DFT results

## CH3NHCH2/Rh(111) adsorption system
r²SCAN+rVV10//rev-vdW-DF2 results
remark: the same calculation in rev-vdW-DF2 missed its lab check; the slab's lower magnetic state isn't used
E_form (ref. CH4(g), NH3(g), H2(g)): 0.91 eV

## atomic C adsorbed on Mo(110) precovered with 6.2 O per nm², 1.12 nm² cell
rev-vdW-DF2 results
remark: this method missed its lab check on clean surfaces; the layer rearranges into a higher form than its reference, and a lower one may exist
formation energy relative to CH4(g) and H2(g): 0.87 eV
coverage-induced change in adsorption energy from the clean surface (positive if weaker): 0.00 eV

## AlClF adsorbate on the Al/Co-terminated CoAl(110) facet
rev-vdW-DF2 results
remark: this method missed its lab check
formation energy taking Al(s), HCl(g), HF(g) and H2(g) as the reference states: -4.01 eV

## interstitial carbon near the 4H-SiC(11-20)/SiO2 interface, 4.7 Å into the amorphous SiO2 from interface 1, bonded to 2 O + 1 Si at charge +2, bonded to 1 O + 2 Si at charge -2, Fermi level at the VBM of 4H-SiC, against graphite
HSE06 hybrid DFT results
remark: one site in one model; includes a wider rearrangement of the stack; the defect moves or rebonds away from this site; not converged with the cell's size; not checked against measurements
formation energy of the defect with charge q = +1: 3.96 eV

## surface-bound Al(2,4-pentanedionate)(CH3) on Al3Sc (111), Al/Sc-terminated, acac: acetylacetonate
r²SCAN+rVV10//rev-vdW-DF2 results
remark: the same calculation in rev-vdW-DF2 missed its lab check; some starts fell apart, so it may be short-lived
formation energy taking Al(s), CH4(g), H2O(g) and H2(g) as the reference states: 3.45 eV

## CH2CHCH2 adsorbed on (100)-oriented CoSi with Co/Si termination after predeposition of 12.8 Si atoms/nm², slab area 1.17 × 10⁻¹⁴ cm² per cell
RPBE//rev-vdW-DF2 results
remark: the same calculation in rev-vdW-DF2 missed its lab check on clean surfaces; the surface itself rearranges
formation energy relative to CH4(g) and H2(g): 3.01 eV
coverage-induced change in adsorption energy from the clean surface (positive if weaker): 0.12 eV

## nitrogen substituting for oxygen in amorphous indium gallium zinc oxide (In:Ga:Zn = 1:1:2), O site, original bond lengths Zn–O 1.98 Å, In–O 2.11 Å, Zn–O 2.13 Å, In–O 2.21 Å, EF at the CBM, referenced to ½N2 and ½O2
HISS results
remark: a learned potential made the glass; not checked against measurements, and a related check on crystals missed; one site in one model
formation energy at charge +1: 6.24 eV
formation energy at charge -1: 3.60 eV

## Cl on O's site in amorphous In-Ga-Zn oxide (In:Ga:Zn = 3:1:1), at an O site originally bonded to Ga at 1.83 Å, In at 2.07 Å, In at 2.20 Å, Fermi level at the conduction band minimum, against ½Cl2 and ½O2
HSE06 (relaxed in HSE06) results
remark: a learned potential made the glass; not checked against measurements; one site in one model
formation energy at charge +1: 1.65 eV

## oxygen interstitial (O_i) in amorphous In-Ga oxide with In:Ga = 1:2, peroxide dumbbell when relaxed at charge 0, O–Ga bonds of 1.90/2.05 Å at one end and 1.97/2.01 Å at the other, εF at CBM, vs. ½O2
HISS results
remark: a learned potential made the glass; not checked against measurements, and a related check on crystals missed; one site in one model
formation energy at charge -2: -2.49 eV

## O_i in amorphous InGaZnO4 with a low mass density of 4.75 g/cm³, peroxo site, q = 0 geometry: d(O–Ga) = 1.91 Å, d(O–Zn) = 2.03 Å, d(O′–Ga) = 1.89 Å, d(O′–Zn) = 2.20 Å, EF = EC, vs. ½O2
HSE06 hybrid DFT results
remark: a learned potential made the glass; not checked against measurements, and a related check on crystals missed; a single hole may be bound too weakly; one site in one model; a lower form of another sort isn't counted
formation energy at charge -1: 0.52 eV

## SiHF adsorbed on W(110)
RPBE//rev-vdW-DF2 results
remark: the same calculation in rev-vdW-DF2 missed its lab check
E_form (ref. HF(g), SiH4(g), H2(g)): -2.58 eV

## an O vacancy in amorphous In-Ga-Zn oxide (In:Ga:Zn = 3:1:2), mean over 4 sites with 2 In + 1 Ga around the O site, Fermi level at the conduction band minimum, against ½O2
HSE06 hybrid DFT results
remark: a learned potential made the glass; not checked against measurements; some of its traps are shallow in r2SCAN, and may ionise in a larger cell
formation energy at charge 0: 2.99 eV

## peroxide-type STH defect (q = +2) in a-InGaZnO (In/Ga/Zn = 1/3/2), on atoms within a few Å of an O site at the top of the valence band, originally bonded to Zn at 1.93 Å, Zn at 2.07 Å, In at 2.09 Å, Zn at 2.14 Å, Fermi level at the conduction band minimum, against the perfect film
HSE06 hybrid DFT results
remark: a learned potential made the glass; not checked against measurements, and a related check on crystals missed; one site in one model
formation energy at charge +2: 4.40 eV

## Ir(acac)(CO) adsorbed on Si-terminated IrSi(011) (axes b < a < c), acac: acetylacetonate
rev-vdW-DF2 results
remark: this method missed its lab check
formation energy taking Ir(s), CH4(g), H2O(g) and H2(g) as the reference states: 4.74 eV

## AlHCl/Ni(111) adsorption system
rev-vdW-DF2 results
remark: this method missed its lab check; some starts fell apart, so it may be short-lived
E_f relative to Al(s) and HCl(g): -2.21 eV

## Cl on O's site in amorphous Ga2O3, at an O site originally bonded to Ga at 1.81 Å, Ga at 1.87 Å, Ga at 1.92 Å, Fermi level at the conduction band minimum, against ½Cl2 and ½O2
DD-PBE0 results
remark: a learned potential made the glass; not checked against measurements; one site in one model
formation energy at charge +1: 5.33 eV
formation energy at charge -1: 4.22 eV

## CCHC(CC)CHCHCC/Ru(0001) adsorption system
rev-vdW-DF2 results
remark: this method missed its lab check
formation energy relative to CH4(g) and H2(g): 9.86 eV

## SiCl2F adspecies on the Si termination of Mo5Si3(110)
rev-vdW-DF2 results
remark: this method missed its lab check
ΔE_form (ref. HF(g), SiH4(g), HCl(g), H2(g)): -3.92 eV

## CH3C(CH)(CH3)NH2/Cu(111) adsorption system
RPBE//rev-vdW-DF2 results
remark: the same calculation in rev-vdW-DF2 missed its lab check
E_form (ref. CH4(g), NH3(g), H2(g)): 5.40 eV

## CHCHCCH on Si-terminated hexagonal MoSi2(10-11)
RPBE//rev-vdW-DF2 results
remark: the same calculation in rev-vdW-DF2 missed its lab check
formation energy relative to CH4(g) and H2(g): 5.27 eV

## Ge vacancy near the interface of pseudomorphic Si0.75Ge0.25 on Si(001), 7.6 Å into the Si0.75Ge0.25 from interface 1, at a site bonded to 2 Ge + 2 Si, Fermi level at the VBM of Si0.75Ge0.25, against Ge
r2SCAN meta-GGA results
remark: one site in one model; a nearby site is lower; a lower state of another sort isn't counted; not checked against measurements
formation energy of the defect with charge q = -2: 3.96 eV

## oxygen interstitial (O_i) in amorphous In-Ga oxide with In:Ga = 1:5, at a site where it rests at charge 0 as a peroxide ion, with O bonded to Ga at 1.94 Å, Ga at 1.95 Å, and O bonded to Ga at 1.94 Å, Fermi level at the conduction band minimum, against ½O2
HSE06 hybrid DFT results
remark: a learned potential made the glass; not checked against measurements, and a related check on crystals missed; one site in one model; includes a lasting rearrangement of the glass
formation energy at charge -2: -1.34 eV

## Ta((CH3)3CN) adsorbed at the (10-12) face of TaSi2 with Si termination
r²SCAN+rVV10//rev-vdW-DF2 results
remark: the same calculation in rev-vdW-DF2 missed its lab check
formation energy taking Ta(s), CH4(g), NH3(g) and H2(g) as the reference states: 1.87 eV

## SiCl2CH2CHCH2 adsorbate on the Co/Si-terminated CoSi2(110) facet
r²SCAN+rVV10//rev-vdW-DF2 results
remark: the same calculation in rev-vdW-DF2 missed its lab check
ΔE_form (ref. CH4(g), SiH4(g), HCl(g), H2(g)): -0.78 eV

## Ta(HN(CH3)2)(N(CH3)2)(NH) adsorbed on N-terminated ε-TaN(10-11)
rev-vdW-DF2 results
remark: this method missed its lab check
formation energy taking Ta(s), CH4(g), NH3(g) and H2(g) as the reference states: -0.44 eV

## substitutional nitrogen impurity (N_O) in an amorphous oxide of Ga and Zn in the atomic ratio 5:1, O site with bond lengths of 1.90, 1.92 Å (O–Ga) and 2.01, 2.12 Å (O–Zn) before defect formation, εF at the CBM, μ = ½E(N2) and ½E(O2)
DD-PBE0 results
remark: a learned potential made the glass; not checked against measurements, and a related check on crystals missed; one site in one model
formation energy at charge +1: 6.85 eV
formation energy at charge -1: 2.63 eV

## CH2NH2 adsorbate on the Hf/N-terminated HfN(100) facet
RPBE//rev-vdW-DF2 results
remark: the same calculation in rev-vdW-DF2 missed its lab check; the program warned about an electronic state
E_form (ref. CH4(g), NH3(g), H2(g)): 0.85 eV

## O vacancy near the amorphous HfO2/amorphous InGaZn4O7 interface, interface 1, depth 1.8 Å into a-HfO2, first shell of 3 Hf, Fermi energy at the a-InGaZn4O7 VBM, molecular O2 as reference
r2SCAN meta-GGA results
remark: one site in one model; the defect moves or rebonds away from this site; a lower structure may be missing; not checked against measurements
formation energy of the defect with charge q = +2: -0.90 eV

## N(CH3)2 adsorbate on the silicon-terminated (111) face of TiSi2 in the C54 structure
r²SCAN+rVV10//rev-vdW-DF2 results
remark: the same calculation in rev-vdW-DF2 missed its lab check
E_form (ref. CH4(g), NH3(g), H2(g)): 1.14 eV

## SiClN(CH3)2 adspecies on the Si termination of NbSi2(10-12)
rev-vdW-DF2 results
remark: this method missed its lab check
formation energy relative to CH4(g), NH3(g), SiH4(g), HCl(g) and H2(g): -0.78 eV

## H(ads) on Ir(111) with an existing CH coverage of 3.9 nm⁻², slab area 1.03 × 10⁻¹⁴ cm² per cell
optB88-vdW//rev-vdW-DF2 results
remark: the same calculation in rev-vdW-DF2 missed its lab check on clean surfaces
ΔE_form, H2(g) reference: -0.40 eV
coverage-induced change in adsorption energy from the clean surface (positive if weaker): 0.07 eV

## interstitial H atom in the vicinity of the a-HfO2/a-Al2O3 interface, amorphous Al2O3 layer, 0.8 Å away from interface 2, bonded to 1 oxygen when the charge is +1 and to 2 hafnium when it is -1, Fermi level at the top of the valence band of amorphous HfO2, with respect to H2 molecules
r2SCAN meta-GGA results
remark: one site in one model; its depth differs with its charge; not checked against measurements
formation energy of the defect with charge q = +1: -2.12 eV